First-principles data

α-quartz SiO2(0001) with 9.7 F per nm², recoil ejection of SiF2 from the surface, outward momentum normal to the surface imparted to the entire SiF2 moiety, attached via 2 Si–O bonds with its Si lying 1.29 Å beneath the topmost atom, 1.44 nm² simulation cell, 0 K by DFT-r2SCAN => mean length of its Si-O bonds to the surface (before the kick) 1.60 Å, mean Si-F bond length within the group (before the kick) 1.58 Å, total Bader charge of the group (before the kick) 1.61 e, Bader charge of the kicked Si (before the kick) 3.26 e, mean Bader charge of the O bonded to it (before the kick) -1.61 e
perovskite-phase LaLuO3, (001) film, +1% epitaxial strain, P21/m structure, pseudocubic cell with a ≤ b by DFT-PBEsol (remark: the same calculation in r2SCAN+rVV10 missed its lab check; r2SCAN+rVV10 missed a lab check of how strain shifts anatase's soft mode) => soft-mode frequency along a 125 cm-1, soft-mode frequency along b 84 cm-1, soft-mode frequency along c 125 cm-1, soft-mode share of the ionic permittivity along a 0.20, soft-mode share of the ionic permittivity along b 0.38, soft-mode share of the ionic permittivity along c 0.22
beryllium-doped tetragonal HfO2 (space group P42/nmc) with Be on 3.12% of its cation sites and compensating vacancies on 1.56% of its O sites, Hf31BeO63 SQS supercell, one configuration, matched to the polar phase's (001) plane at -2% biaxial strain, own lowest-energy orientation by r²SCAN+rVV10 (remark: the tetragonal cell is distorted, and is tetragonal only on average) => mean Bader charge of Be 1.77 e, mean Bader charge of Hf 2.73 e, mean Bader charge of O -1.37 e
the gas-phase dissociative ionization e⁻ + RhOF → RhO⁺ + F + 2 e⁻ by r²SCAN-D4//ωB97X-D3(BJ) (remark: not checked against measurements) => thermochemical threshold energy at 0 K 12.99 eV
the reaction SiBr2* → SiBr* + Br* on Si-terminated NbSi2(10-12) by r²SCAN+rVV10//rev-vdW-DF2 (remark: not checked against measurements) => reaction energy (each species adsorbed separately) -1.10 eV
the gas-phase dissociation Ru(C6H6)(C4H6) → Ru(C4H6) + C6H6, ligand: butadiene by B2GP-PLYP-D3(BJ)//ωB97X-D3(BJ) (remark: not checked against measurements) => bond dissociation energy at 0 K 3.45 eV
Si(001)-2×1 with H background coverage around the reaction site and one Sb atom just beneath that site, reaction SiH2Cl2(g) → SiH2Cl* + Cl* (dissociative adsorption) at the two atoms of one dimer (bare Si and bare Si), surface cell area 2.36 nm² by r²SCAN+rVV10 => length of the new Si-Si bond in the product 2.33 Å, length of the new Cl-Si bond in the product 2.09 Å
the gas-phase dissociation MoF6 → MoF5 + F by CCSD(T)//ωB97X-D3(BJ) (remark: not checked against measurements; some of this molecule's thresholds have a large triples correction) => bond dissociation energy at 0 K 3.70 eV
aqueous In-As scission with HF as the etching species (In(OH)2(H2O)-AsH2 cluster for InAs), with 3 extra explicit water molecules and 1 M etchant, route where the new group first attaches to the metal by DLPNO-CCSD(T)/CBS//B3LYP-D4 plus ωB97M-V/SMD solvation (remark: this method missed its lab check; no saddle was found, so a constrained structure stands in for it; includes the metal's uptake of water; the metal may hold too few waters) => Gibbs energy of the first transition state relative to the separated reactants (In-F forms, 25 °C) 21.9 kJ/mol
ZrHfO4 (Pc), point defect O_i, polar orthorhombic phase, Hf and Zr in alternate (001) planes, charge +1, spin 1/2, about C1 symmetry, nucleus: O with 1 O at 1.31 Å, 1 Hf at 2.14 Å and 1 Zr at 2.21 Å, part of the defect and with the most spin by PBEsol on HSE06 geometries (remark: this charge is never the stable one) => isotropic ¹⁷O hyperfine coupling a -18.4 MHz, axial ¹⁷O hyperfine coupling b (A∥ = a + 2b) -70.0 MHz, net spin on the atom (in its Voronoi cell) 0.396 electrons
Rh (Fm-3m), free-standing (111) slab, 1.1 nm thick,, 5-atomic-layer slab, ordered O adsorption on the top side at a coverage of 8 × 10¹⁴ atoms/cm², conduction along [10-1] at 300 K by PBEsol on rescaled r²SCAN geometries (remark: not checked against measurements; functionals differ widely on its moments) => ballistic conductance per width 21.9 G₀/nm, ballistic conductance per cross-sectional area 1.56 ×10¹⁵ S/m², ratio to the bulk's ballistic conductance per area 0.669, ratio to the bulk's conductivity (at the same constant relaxation time) 0.447, ratio to the clean film's ballistic conductance (along the same crystal direction) 0.815
reaction CH3CH(a) → CH2CH(a) + H(a) on RhSi(011) in the MnP structure with Si termination (axes b < a < c) by harmonic transition-state theory on optB88-vdW//rev-vdW-DF2 (remark: the same calculation in rev-vdW-DF2 missed its lab check on barriers) => log10 of the forward rate constant in s⁻¹ (200 °C) 4.3, log10 of the forward rate constant in s⁻¹ (300 °C) 5.8, log10 of the forward rate constant in s⁻¹ (400 °C) 6.8, log10 of the backward rate constant in s⁻¹ (300 °C, per site at unit coverages) 5.2
the reaction Si2H6* → SiH3SiH2* + H* on Cu(111) by rev-vdW-DF2 (remark: not checked against measurements; an adsorbate has partly split) => reaction energy (each species adsorbed separately) -0.14 eV
Cu_5 adsorbed on NH-for-N substituted TiN(111) (the next N layer fully replaced by NH), lowest-energy geometry found, no chemical reaction with the support by DFT-PBEsol (remark: the same calculation in r2SCAN+rVV10 missed its lab check; an idealized termination) => binding energy per atom against isolated adatoms (positive if bound) 0.18 eV, energy to detach one atom as an isolated adatom 0.35 eV, energy per atom relative to the bulk metal 1.53 eV, binding energy per atom against free atoms (positive if bound) 2.54 eV, energy to split into adsorbed clusters of 3 and 2 atoms 0.44 eV
gaseous HfCl4, name: hafnium tetrachloride by binary-encounter-Bethe (BEB) theory on Hartree-Fock orbitals with an ωB97M-V threshold (remark: not checked against measurements; Hartree-Fock's electronic state may differ from DFT's) => total electron-impact ionization cross section at 12 eV 0.00214 Å², total electron-impact ionization cross section at 15 eV 1.35 Å², total electron-impact ionization cross section at 20 eV 5.43 Å², total electron-impact ionization cross section at 30 eV 10.5 Å², total electron-impact ionization cross section at 50 eV 14.6 Å², total electron-impact ionization cross section at 70 eV 15.3 Å²
Pt, point defect W_Pt by RPBE (remark: the same calculation in PBEsol missed its lab check) => relaxation volume -0.3 Å³, slope of the formation energy with tensile biaxial strain in the (111) plane 3 meV/%, slope of the formation energy with tensile strain under uniaxial stress along [100] 1 meV/%
C14 Ir2Mg, r2SCAN-optimized geometry by DFT-PBEsol => mean Fermi velocity 4.34 ×10⁵ m/s
product complex of the gas-phase ligand exchange Rh(acac)(cod) + Al(CH3)3 → Rh(CH3)(cod) + Al(acac)(CH3)2, singlet; acac: acetylacetonate, cod: 1,5-cyclooctadiene by ωB97M-V//ωB97X-D3(BJ) (remark: not checked against measurements) => enthalpy at 298 K relative to the separated reactants -161.3 kJ/mol
gaseous Y(SiH2Cl)Cl2 by ωB97X-D3(BJ) => dipole moment 2.28 D
gaseous MoCl2(PMe3), name: dichloro(trimethylphosphine)molybdenum by PBE0-D3(BJ)//ωB97X-D3(BJ) (remark: not checked against measurements) => vertical ionization energy 7.29 eV, adiabatic ionization energy 6.78 eV, vertical electron affinity 0.53 eV
N_O defect in amorphous InGaZnO4, threefold O site in the pristine host with Ga at 1.82 Å and In at 2.10 and 2.11 Å, E_F = E_C, ½N2 and ½O2 as references by DD-PBE0 (remark: a learned potential made the glass; not checked against measurements, and a related check on crystals missed; a single hole may be bound too weakly; one site in one model) => formation energy (charge 0) 4.50 eV
AlN (P63mc), wurtzite structure, under a constant hydrostatic pressure of 4 GPa, in tension along [0001], other stresses relaxed, stress and strain counted from the hydrostatic state by DFT-r2SCAN => transverse strain (along [2-1-10], at 1% tensile strain) -0.2 %, transverse strain (along [2-1-10], at 2.5% tensile strain) -0.5 %, transverse strain (along [2-1-10], at 5% tensile strain) -0.8 %, transverse strain (along [2-1-10], at 7.5% tensile strain) -1.1 %, transverse strain (along [2-1-10], at 10% tensile strain) -1.3 %, transverse strain (along [2-1-10], at 12.5% tensile strain) -1.5 %
clean NiAl(110) surface, O atom (bonded to C, and to Al of the surface; one of 2 alike) of intact adsorbed W(CO)6, adsorbate coverage of 1.08 per nm² by r²SCAN+rVV10 (remark: at best metastable, as a reacted form is lower) => bond length O-C 1.24 Å, bond length O-Al (to the surface) 1.96 Å, height above the adsorbate-free surface's top heavy atom 2.0 Å
wurtzite GaN with Sc on 12.5% of the cation sites, stress-free, one quasi-random Ga42Sc6N48 cell, uniform polarization reversal through the layered hexagonal structure by HSE06 on r²SCAN+rVV10 geometries => calculated band gap (at the transition state) 2.76 eV
clean p(2×2)-reconstructed Ge(100) surface with asymmetric (buckled) dimers after uptake of 4.7 F atoms/nm², reaction 1/2 F2(g) → F(surface), surface unit cell of 1.28 nm² by r²SCAN+rVV10 (remark: this method missed its lab check on metals) => mean reaction energy (from zero up to this coverage) -3.77 eV, mean reaction energy (from 3.1 per nm² up to this coverage) -3.74 eV
gas-phase reaction Sc(iBu)Cl2 → ScCl2 + iBu by a collision-limit estimate on PBE0-D3(BJ) (remark: not checked against measurements) => log10 of an upper bound on the high-pressure rate constant in s⁻¹ (200 °C) -11.3, log10 of an upper bound on the high-pressure rate constant in s⁻¹ (300 °C) -5.8, log10 of an upper bound on the high-pressure rate constant in s⁻¹ (400 °C) -2.0
Re at the Σ3 (111)[1-10] symmetric tilt grain boundary in bcc Mo, most stable site, one solute atom per 0.69 nm² by DFT-r2SCAN => shortest Re-Mo distance from the solute 2.45 Å, Bader charge of the Re solute -0.92 e, Voronoi volume of the Re solute 15.2 Å³
Si(100)-(2×1), with one F on each dimer atom, etch step (*Si)2(*SiF)Si• + F2(g) → (*Si)2(*SiF)SiF + F(g) (the dangling bond taking F from F2), 1.18 nm² cell by HSE06-D3(BJ)//r²SCAN+rVV10 with a ωB97M-V cluster correction (remark: not checked against measurements; other bonds change too; the path was followed in a higher electronic state) => reaction energy (from the separated reactants to the adsorbed products, before desorption) -7.83 eV, desorption energy of the gaseous product 3.59 eV
amorphous In-Ga-Zn-O (In:Ga:Zn = 1:3:2), O atom (bonded to 2 In and 1 Zn; 2.74 Å from the defect) at an O vacancy (charge 0; the missing O was bonded to 1 In, 1 Ga and 1 Zn; nearest metals Zn at 1.7 Å, In at 2.0 Å, Ga at 2.6 Å, Zn at 3.2 Å and Ga at 3.6 Å) by HSE06 on r²SCAN geometries (remark: such values missed their lab check; a learned potential made the glass) => quadrupole coupling C_Q of ¹⁷O 4.15 MHz
gas-phase reaction InH2(iPr) → InH + C3H8 by ωB97M(2)//ωB97M-V (remark: not checked against measurements; a structure keeps a stray imaginary mode; a lower saddle may have been missed) => activation enthalpy at 298 K (one step) 230.6 kJ/mol
reaction Ru(C2H5)Cp(CO)2* → Ru(cyclo[CCHCHCHCH])(C2H5)(CO)2* + H* on Ru(0001) precovered with 10.1 O per nm², 1.59 nm² surface supercell by harmonic transition-state theory on optB88-vdW//rev-vdW-DF2 (remark: the same calculation in rev-vdW-DF2 missed its lab check on clean surfaces' barriers; may be too fast, as any rise to the separated fragments isn't counted) => log10 of the forward rate constant in s⁻¹ (200 °C) 4.8, log10 of the forward rate constant in s⁻¹ (300 °C) 6.6, log10 of the forward rate constant in s⁻¹ (400 °C) 7.8
amorphous Si3N4 with 4.3×10¹⁴ cm⁻² NH2 and 4.3×10¹⁴ cm⁻² NH, reaction N-H* + IiPr → N* and (IiPr·H)* (IiPr = 1,3-diisopropylimidazol-2-ylidene), 2.33 nm² surface unit cell by rev-vdW-DF2//r²SCAN+rVV10 (remark: r2SCAN+rVV10 missed its lab check on barriers; its edge-sharing tetrahedra may be unusually reactive; one patch of a glass that a learned potential made; the slab has a lower form) => activation barrier (from the adsorbed state) 0.48 eV, transition-state energy (relative to the separated reactants) -0.56 eV